Computed values

Sr2ZnO2I2 (space group #12); MACE-MPA-0 (machine-learned potential) (remark: without LO-TO splitting); highest zone-center phonon: 633 cm⁻¹
Li2ZnGeS4 (space group #121), at the lattice parameters of Li2ZnGeSe4; DFT-PBEsol (remark: without LO-TO splitting); highest zone-center phonon: 341 cm⁻¹
ScGaAl2N4 (space group Cmmm), -0.75% uniaxial strain along [100]; DFT (r2SCAN) (remark: without LO-TO splitting); highest zone-center phonon: 764 cm⁻¹
ordered ZnSe0.125Te0.875 (space group #156), (10-10) in-plane biaxial strain of -3%, no out-of-plane cell relaxation; hybrid DFT (HSE06) (remark: without LO-TO splitting); highest zone-center phonon: 241 cm⁻¹
In2Te (space group #12); PET-OMat-S (machine-learned potential) (remark: doubtful; without LO-TO splitting); highest zone-center phonon: 100 cm⁻¹
CsRbCa2Sb2 (space group P4mm); DFT (r2SCAN) (remark: without LO-TO splitting); highest zone-center phonon: 196 cm⁻¹
cuprite Cu2O; PET-MAD-S 1.6 (machine-learned potential) (remark: without LO-TO splitting); highest zone-center phonon: 661 cm⁻¹; vs experiment: highest zone-centre phonon = 79 meV (Γ4- (Γ15-) mode)
Ag2InAlTe2Se2 (space group #1); hybrid DFT (HSE06) (remark: without LO-TO splitting); highest zone-center phonon: 342 cm⁻¹
PdSiS3 (space group #12), [010] axis strained uniaxially by -1.5%; r2SCAN+rVV10 (remark: without LO-TO splitting); highest zone-center phonon: 578 cm⁻¹
Mg2AuAg (space group #123); DFT-PBEsol (remark: without LO-TO splitting); highest zone-center phonon: 265 cm⁻¹
InGa5As6 (space group #157), [11-20] axis strained uniaxially by +3%; MACE-MPA-0 (machine-learned potential) (remark: without LO-TO splitting); highest zone-center phonon: 242 cm⁻¹
SrCdSi (space group #119); DFT-PBEsol (remark: without LO-TO splitting); highest zone-center phonon: 373 cm⁻¹
InSbO2 (space group #166); DFT (r2SCAN) (remark: without LO-TO splitting); highest zone-center phonon: 526 cm⁻¹
Hg4SnSe5 (space group #139); DFT-PBEsol (remark: without LO-TO splitting); highest zone-center phonon: 158 cm⁻¹
ordered AlP0.6As0.4 (space group #119); PET-OMAD-S (machine-learned potential) (remark: without LO-TO splitting); highest zone-center phonon: 458 cm⁻¹
MgHfIrTl (space group #216); hybrid DFT (HSE06) (remark: without LO-TO splitting); highest zone-center phonon: 278 cm⁻¹